* restructured form of adsorbate-free C54-TiSi₂(001) after adsorbing 7.7 F per nm², simulation cell with a 1.57 nm² cross-section parallel to the surface: r2SCAN+rVV10 (remark: a rebuilt layer, which a real surface needn't reach; from a provisional projection) initial average ICOHP of the back bonds to silicon and titanium left intact by the modification, for surface titanium that binds 1 of the introduced fluorine atoms -1.80 eV, ⟨ICOHP⟩ after modification (intact back bonds to Si and Ti, surface Ti with 1 added F) -1.67 eV